DFT results

With LAK ΔSCF on r2SCAN geometries, we obtain for an O atom (neighbours In at 2.10 Å (which has 5 O), In at 2.14 Å (5 O), In at 2.20 Å (5 O), In at 2.55 Å (7 O)) in amorphous InZnO_x (In/Zn = 5/1) (defect-free quenched configuration #3) (remark: not checked against measurements; a learned potential made the glass) an O 1s core-level shift (CLS) from the mean O binding energy in the pristine film of 0.13 eV. Calculations on an O atom (neighbours Ga at 1.91 Å (which has 5 O), In at 2.07 Å (5 O), In at 2.15 Å (7 O)) in amorphous InGaO_x (In/Ga = 1/2) (defect-free quenched configuration #3) with HSE06 ΔSCF on r2SCAN geometries (remark: not checked against measurements; a learned potential made the glass) yield an O 1s core-level shift (CLS) from the mean O binding energy in the pristine film of -0.89 eV. Calculations on an O atom (in C6H15O3Ti; bonded to C and Ti, and to Hf of the surface) of the adsorbed product of the step O-Ti(OiPr)3* + H2O → O-Ti(OH)(OiPr)2* + iPrOH (earlier: Ti(OiPr)4 binds at O-H and loses OiPr as iPrOH) on hydroxylated m-HfO<sub>2</sub>(-111) with terminal and bridging OH coverages of 2.3 and 2.3 nm⁻² (coverage 0.76 × 10¹⁴ cm⁻²) with PBEsol ΔSCF on r2SCAN+rVV10 geometries (remark: not checked against measurements; the product may have lower forms) yield a ΔBE of O 1s with respect to O bonded to C and Ti in isolated gas-phase titanium tetraisopropoxide of 0.14 eV. Calculations on an O atom (bonded to 1 H at 0.96 Å, 1 Si at 1.80 Å and 1 Zr at 2.25 Å; bonded to the added H; 0.8 Å into the amorphous SiO2 from the interface) at interstitial H (charge +1; 1.0 Å into the amorphous SiO2 from the interface) in a stack of orthorhombic Hf<sub>0.5</sub>Zr<sub>0.5</sub>O<sub>2</sub>(100) film on an amorphous SiO<sub>2</sub> substrate with PBEsol ΔSCF on HSE06 geometries (remark: atoms' shifts narrowly missed their lab check; one small model of the interface; the alloy is an ordered stand-in; includes this model's interface dipole) yield an O 1s core-level shift vs. the average line in pristine orthorhombic Hf<sub>0.5</sub>Zr<sub>0.5</sub>O<sub>2</sub> of 1.64 eV, an O 1s initial-state shift relative to the mean line in orthorhombic-phase Hf<sub>0.5</sub>Zr<sub>0.5</sub>O<sub>2</sub> without the defect of 0.41 eV and a final-state part of the O 1s CLS vs. the mean line in the interior of defect-free o-Hf<sub>0.5</sub>Zr<sub>0.5</sub>O<sub>2</sub> of 1.23 eV. Calculations on the O atom (of those within 4 Å) whose 1s level changes most at an O vacancy holding two H (charge 0) in amorphous GaZnO_x (Ga/Zn = 2/1) with HSE06 ΔSCF on r2SCAN geometries (remark: not checked against measurements; a learned potential made the glass) yield a ΔE<sub>B</sub>(O 1s) relative to the O average in the defect-free film (mean of 8 sites) of 0.08 eV, an O 1s BE shift vs. the defect-free film's O mean (lowest of 8 sites) of -0.43 eV, a shift in O 1s core-electron binding energy (ΔCEBE) from the O average of the film without defects, maximum of 8 sites of 0.50 eV and a site-to-site variation (1σ) in the O 1s core-level shift across 8 sites of 0.33 eV. With HSE06 ΔSCF on r2SCAN geometries, we obtain for an O atom (neighbours Zn at 1.87 Å (which has 4 O), Zn at 1.89 Å (4 O), In at 2.02 Å (6 O); 2.35 Å from the defect) at an O vacancy holding two H (charge 0; as two H on metals; the missing O was bonded to 2 In and 2 Zn; nearest metals Zn at 2.1 Å, Zn at 2.1 Å, In at 2.2 Å, In at 2.8 Å and Zn at 3.2 Å) in amorphous In-Zn oxide (In:Zn = 1:5) (remark: not checked against measurements; a learned potential made the glass) an O 1s core-level shift (CLS) from the mean O binding energy in the pristine film of -0.84 eV. With LAK ΔSCF on r2SCAN geometries, we obtain for an O atom (neighbours Zn at 1.88 Å (which has 4 O), Zn at 1.93 Å (3 O), In at 2.03 Å (5 O); 2.92 Å from the defect) at an O vacancy holding one H (charge -1; as H on metal; the missing O was bonded to 2 In and 2 Zn; nearest metals In at 2.0 Å, Zn at 2.0 Å, In at 2.1 Å, Zn at 2.3 Å and Ga at 3.4 Å) in In-Ga-Zn oxide (amorphous, 2:1:2 metal atomic ratio) (remark: not checked against measurements; a learned potential made the glass; it may ionize in a larger cell; metals trap two of the electrons, and in HSE06 such forms are almost never as stable as charge +1; without the cell's charged background, about 0.2 eV higher per unit of positive charge) an O 1s core-level shift (CLS) from the mean O binding energy in the pristine film of -0.77 eV. Calculations on an O atom (bonded to 2 Si at 1.61 Å with an angle of 146°; 3.5 Å from the defect's centre; 5.0 Å into the amorphous SiO2 from the interface) at an O vacancy (charge 0; 3.4 Å into the amorphous SiO2 from the interface) in a stack of SiO2 on Si0.75Ge0.25(110) strained to Si with r2SCAN ΔSCF on HSE06 geometries (remark: atoms' shifts narrowly missed their lab check; one small model of the interface) yield an O 1s chemical shift from the average binding energy in the bulk-like region of the amorphous SiO<sub>2</sub> in the absence of the defect of -0.18 eV. With PBEsol ΔSCF on HSE06 geometries, we obtain for an O atom (bonded to 1 B at 1.36 Å and 1 Si at 1.67 Å with an angle of 136°; bonded to the added B; 0.3 Å into the Si from the Si/SiO2 interface at the channel's upper face) at a Si dangling bond (backed by two Si and one O) with B in place of the Si (charge 0; 1.0 Å into the Si from the Si/SiO2 interface at the channel's upper face) in a stack of HfO<sub>2</sub>-on-SiO<sub>2</sub> dielectric stack on the (001) surface of silicon (remark: atoms' shifts narrowly missed their lab check; one small model of the interface) a XPS binding-energy shift of O 1s from the same atom's defect-free value of 0.38 eV, an initial-state contribution to the O 1s core-level shift relative to the same atom without the defect of 0.47 eV and an O 1s chemical shift due to final-state effects, relative to the same atom in the defect-free system of -0.09 eV. Calculations on an O atom (bonded to C, and to Zr of the surface) of intact adsorbed acetone on hydroxylated (-111) surface of monoclinic ZrO<sub>2</sub> with 4.5 bridging OH groups per nm² (coverage 0.75 × 10¹⁴ cm⁻²) with HSE06 ΔSCF on r2SCAN+rVV10 geometries (remark: not checked against measurements; a bond of the surface opens) yield a core-level O 1s binding-energy shift (relative to O bonded to C in gaseous acetone) of -2.57 eV. With r2SCAN ΔSCF on HSE06 geometries, we obtain for an O atom (bonded to 1 Si at 1.68 Å and 2 In at 2.11 to 2.29 Å; 2.8 Å from the defect's centre; 0.3 Å into the amorphous SiO2 from the interface) at an O vacancy with added Cl (charge +1; 1.5 Å into the amorphous InGaZnO4 from the interface) in a stack of SiO<sub>2</sub> on InGaZnO<sub>4</sub> (both amorphous) (remark: atoms' shifts narrowly missed their lab check; one small model of the interface) a XPS binding-energy shift of O 1s from the same atom's defect-free value of 0.71 eV. Calculations on an O atom (neighbours Ga at 1.82 Å (which has 4 O), Ga at 1.86 Å (4 O), Zn at 1.93 Å (3 O); 2.8 Å from the defect) at an O vacancy holding one H (charge +1; as H on metal; the missing O was bonded to 2 Ga and 1 Zn; nearest metals Ga at 1.8 Å, Zn at 2.0 Å, Ga at 3.1 Å, Ga at 3.5 Å and Zn at 3.6 Å) in amorphous GaZnO_x (Ga/Zn = 1/1) with r2SCAN ΔSCF (remark: not checked against measurements; a learned potential made the glass; without the cell's charged background, about 0.2 eV higher per unit of positive charge) yield an O 1s core-level shift (CLS) from the mean O binding energy in the pristine film of 0.42 eV. With HSE06 ΔSCF, we obtain for an O atom (bonded to 2 Si at 1.69 to 1.71 Å and 1 Hf at 2.40 Å; 3.3 Å from the defect's centre; 1.5 Å into the amorphous SiO2 from the interface) at interstitial O (charge -2; 1.4 Å into the amorphous SiO2 from the interface) in a stack of HfO<sub>2</sub> on SiO<sub>2</sub> (both amorphous) (remark: atoms' shifts narrowly missed their lab check; one small model of the interface; includes a wider rearrangement of the stack) a XPS binding-energy shift of O 1s from the same atom's defect-free value of -0.38 eV. Calculations on an O atom (bonded to 1 Si at 1.66 Å and 3 W at 2.12 to 2.34 Å; 2.8 Å from the defect's centre; 1.5 Å outside the electrode's outer plane) at interstitial O (1.2 Å outside the electrode's outer plane) in a stack of W(110)/amorphous SiO<sub>2</sub>/W(110) with an excess of 1.8 O atoms nm⁻² with PBEsol ΔSCF on r2SCAN geometries (remark: atoms' shifts narrowly missed their lab check; one small model of the interface; the stack has a lower, rebuilt form) yield a XPS binding-energy shift of O 1s from the same atom's defect-free value of -0.12 eV, an initial-state contribution to the O 1s core-level shift relative to the same atom without the defect of -0.14 eV and an O 1s chemical shift due to final-state effects, relative to the same atom in the defect-free system of 0.02 eV. With r2SCAN ΔSCF, we obtain for an O atom (bonded to 2 Hf at 1.97 to 2.12 Å and 1 La at 2.25 Å; bonded to the added La; 4.4 Å into the monoclinic HfO2(010) from the electrode's outer plane) at La on Hf's site (2.8 Å into the monoclinic HfO2(010) from the electrode's outer plane) in a stack of TiN(001)/m-HfO<sub>2</sub>(010)/TiN(001) stack with 3.7 extra O atoms per nm² (remark: atoms' shifts narrowly missed their lab check; one small model of the interface; the shift's zero is unsure by a few tenths of an eV) an O 1s binding energy shift referenced to the average in defect-free monoclinic HfO<sub>2</sub>(010) at 3–5.5 Å from the metal of -0.80 eV. With HSE06 ΔSCF, we obtain for an O atom (bonded to 1 Al at 1.76 Å and 2 In at 2.05 to 2.16 Å; 4.2 Å from the defect's centre; 2.0 Å into the amorphous InGaZnO4 from the interface) at an O vacancy with added 2 Cl (charge 0; 0.9 Å into the amorphous InGaZnO4 from the interface) in a stack of Al<sub>2</sub>O<sub>3</sub> on InGaZnO<sub>4</sub> (both amorphous) (remark: atoms' shifts narrowly missed their lab check; one small model of the interface; includes a wider rearrangement of the stack) a XPS binding-energy shift of O 1s from the same atom's defect-free value of 0.48 eV.